DFT results

HSE06 hybrid DFT run on low quartz (silicon dioxide), germanium–sodium complex (Ge(Si)–Na(i)), charge 0, spin 1/2, about C1 symmetry, nucleus: Ge with 4 O at 1.82 to 1.91 Å, part of the defect and with the most spin (remark: this charge is never the stable one; the isotropic part lacks core polarization) finished: ⁷³Ge hyperfine principal value A1 (ordered by increasing magnitude) = -755 MHz, germanium-73 hyperfine tensor eigenvalue with the middle absolute value = -759 MHz, principal component of A(⁷³Ge) with the largest absolute value = -799 MHz
HSE06 hybrid DFT run on diamond-cubic germanium (space group Fd-3m, #227), substitutional ruthenium impurity, at the measured lattice, charge -1, spin 1/2, about C3v symmetry, nucleus: Ge with 4 Ge at 2.44 to 2.45 Å, 6.1 Å from the atom with the most spin, mean of 3 alike (remark: sensitive to the k-mesh; rough, as it's sensitive to the k-mesh; the isotropic part lacks core polarization) finished: ⁷³Ge hyperfine principal value A1 (ordered by increasing magnitude) = -21.1 MHz, germanium-73 hyperfine tensor eigenvalue with the middle absolute value = -21.6 MHz, principal component of A(⁷³Ge) with the largest absolute value = -23.1 MHz
HSE06 hybrid DFT run on rutile germania, nickel at the germanium position, charge -2, spin 1, about D2h symmetry, nucleus: Ge with 6 O at 1.80 to 1.93 Å, 3.43 Å from the atom with the most spin, mean of 4 alike (remark: the isotropic part lacks core polarization) finished: ⁷³Ge hyperfine principal value A1 (ordered by increasing magnitude) = -1.83 MHz, germanium-73 hyperfine tensor eigenvalue with the middle absolute value = -1.90 MHz, principal component of A(⁷³Ge) with the largest absolute value = -2.18 MHz
HSE06 hybrid DFT run on zinc-blende SiGe (space group F-43m), Au on Si's site, an ordered alloy, charge 0, spin 1/2, about Cs symmetry, nucleus: Ge with 3 Si at 2.38 to 2.41 Å and 1 Au at 2.51 Å, with the most spin, mean of 2 alike (remark: not the lowest state that a search found; the ground state is unsure; sensitive to the k-mesh; rough, as it's sensitive to the k-mesh; the isotropic part lacks core polarization) finished: ⁷³Ge hyperfine principal value A1 (ordered by increasing magnitude) = -28.8 MHz, germanium-73 hyperfine tensor eigenvalue with the middle absolute value = -29.2 MHz, principal component of A(⁷³Ge) with the largest absolute value = -60.9 MHz